{"formula": "Hf1 O6 Sn1 Zr1", "sg": "P2₁/c", "xc": "r2SCAN+rVV10", "calculated energy gap [eV]": 4.28}